{"formula": "Mg/V co-doped rocksalt AlN with 16.7% Mg and 8.33% V on the cation sites", "case": "fully relaxed, single Al36Mg8V4N48 SQS", "xc": "HSE06 on r2SCAN+rVV10 geometries", "remark": "not checked against measurements", "ΔEv relative to wurtzite (anion alignment) [eV]": 0.24, "conduction band edge position relative to the wurtzite conduction band edge, aligned at the anions [eV]": -0.24}
{"formula": "rock salt AlN with Be on 4.17% of the cation sites and O on 4.17% of the anion sites", "case": "stress-free, one quasi-random Al46Be2N46O2 cell", "xc": "HSE06 on r2SCAN+rVV10 geometries", "remark": "not checked against measurements", "ΔEv relative to wurtzite (anion alignment) [eV]": 0.86, "conduction band edge position relative to the wurtzite conduction band edge, aligned at the anions [eV]": 1.40}
{"formula": "ZB Al0.67Sc0.33N containing 4.17% yttrium (cation basis)", "case": "fully relaxed, single Al30Sc16Y2N48 SQS", "xc": "HSE06 on r2SCAN+rVV10 geometries", "remark": "not checked against measurements", "ΔEv relative to wurtzite (anion alignment) [eV]": -0.01, "conduction band edge position relative to the wurtzite conduction band edge, aligned at the anions [eV]": -0.67}
{"formula": "layered hexagonal (held flat) AlN with Mg on 12.5% of the cation sites and Sn on 12.5% of the cation sites", "case": "stress-free, one quasi-random Al36Mg6Sn6N48 cell", "xc": "HSE06 on r2SCAN+rVV10 geometries", "remark": "not checked against measurements", "ΔEv relative to wurtzite (anion alignment) [eV]": 0.42, "conduction band edge position relative to the wurtzite conduction band edge, aligned at the anions [eV]": 0.58}
{"formula": "layered hexagonal phase of AlN containing zinc at 33.3% and vanadium at 16.7% of the cation sites, constrained to stay flat", "case": "fully relaxed, single Al24Zn16V8N48 SQS", "xc": "HSE06 on r2SCAN+rVV10 geometries", "remark": "not checked against measurements", "ΔEv relative to wurtzite (anion alignment) [eV]": -0.30, "conduction band edge position relative to the wurtzite conduction band edge, aligned at the anions [eV]": -0.05}
{"formula": "NaCl-type Al0.83Sc0.17N with Y substituting 8.33% of the cations", "case": "fully relaxed, single Al36Sc8Y4N48 SQS", "xc": "HSE06 on r2SCAN+rVV10 geometries", "remark": "not checked against measurements", "ΔEv relative to wurtzite (anion alignment) [eV]": 1.10, "conduction band edge position relative to the wurtzite conduction band edge, aligned at the anions [eV]": -0.88}
{"formula": "NaCl-type ZnO with Ca substituting 4.17% of the cations", "case": "fully relaxed, single Zn46Ca2O48 SQS", "xc": "HSE06 on r2SCAN+rVV10 geometries", "remark": "not checked against measurements", "ΔEv relative to wurtzite (anion alignment) [eV]": 0.02, "conduction band edge position relative to the wurtzite conduction band edge, aligned at the anions [eV]": 0.25}
{"formula": "layered hexagonal GaN doped with 8.33 cat% La, held flat", "case": "fully relaxed, single Ga44La4N48 SQS", "xc": "HSE06 on r2SCAN+rVV10 geometries", "remark": "not checked against measurements", "ΔEv relative to wurtzite (anion alignment) [eV]": 0.26, "conduction band edge position relative to the wurtzite conduction band edge, aligned at the anions [eV]": -0.09}
{"formula": "rock salt AlN with Sc on 50% of the cation sites", "case": "stress-free, one quasi-random Al24Sc24N48 cell", "xc": "HSE06 on r2SCAN+rVV10 geometries", "remark": "not checked against measurements", "ΔEv relative to wurtzite (anion alignment) [eV]": 1.20, "conduction band edge position relative to the wurtzite conduction band edge, aligned at the anions [eV]": -1.31}
{"formula": "vacancy-compensated layered hexagonal Al0.67Sc0.33N (buckling fixed at zero, 12.5 cation% Ca, 4.17% of N sites vacant)", "case": "fully relaxed, single Al26Sc16Ca6N46 SQS", "xc": "HSE06 on r2SCAN+rVV10 geometries", "remark": "not checked against measurements", "ΔEv relative to wurtzite (anion alignment) [eV]": 0.64, "conduction band edge position relative to the wurtzite conduction band edge, aligned at the anions [eV]": 0.02}
{"formula": "layered hexagonal (held flat) AlN with Ca on 25% of the cation sites and Si on 25% of the cation sites", "case": "stress-free, one quasi-random Al24Ca12Si12N48 cell", "xc": "HSE06 on r2SCAN+rVV10 geometries", "remark": "not checked against measurements", "ΔEv relative to wurtzite (anion alignment) [eV]": 0.19, "conduction band edge position relative to the wurtzite conduction band edge, aligned at the anions [eV]": -0.11}
{"formula": "layered hexagonal phase of Al0.67Sc0.33N containing calcium at 4.17% and silicon at 4.17% of the cation sites, constrained to stay flat", "case": "fully relaxed, single Al28Sc16Si2Ca2N48 SQS", "xc": "HSE06 on r2SCAN+rVV10 geometries", "remark": "not checked against measurements", "ΔEv relative to wurtzite (anion alignment) [eV]": 0.94, "conduction band edge position relative to the wurtzite conduction band edge, aligned at the anions [eV]": -0.46}
{"formula": "Mg+Si co-substituted AlN in the zinc blende structure (cation site fractions: Mg 4.17%, Si 4.17%)", "case": "fully relaxed, single Al44Mg2Si2N48 SQS", "xc": "HSE06 on r2SCAN+rVV10 geometries", "remark": "not checked against measurements", "ΔEv relative to wurtzite (anion alignment) [eV]": 0.57, "conduction band edge position relative to the wurtzite conduction band edge, aligned at the anions [eV]": -1.23}
{"formula": "B3-type AlN:Si with cation-site occupancies of 18.8% Si and 6.25% compensating vacancies", "case": "fully relaxed, single Al36Si9N48 SQS", "xc": "HSE06 on r2SCAN+rVV10 geometries", "remark": "not checked against measurements", "ΔEv relative to wurtzite (anion alignment) [eV]": 0.15, "conduction band edge position relative to the wurtzite conduction band edge, aligned at the anions [eV]": -1.23}
{"formula": "ZB AlN containing 12.5% scandium (cation basis)", "case": "fully relaxed, single Al42Sc6N48 SQS", "xc": "HSE06 on r2SCAN+rVV10 geometries", "remark": "not checked against measurements", "ΔEv relative to wurtzite (anion alignment) [eV]": -0.24, "conduction band edge position relative to the wurtzite conduction band edge, aligned at the anions [eV]": -1.21}
{"formula": "NaCl-type AlN with La substituting 8.33% of the cations", "case": "fully relaxed, single Al44La4N48 SQS", "xc": "HSE06 on r2SCAN+rVV10 geometries", "remark": "not checked against measurements", "ΔEv relative to wurtzite (anion alignment) [eV]": 0.00, "conduction band edge position relative to the wurtzite conduction band edge, aligned at the anions [eV]": -0.08}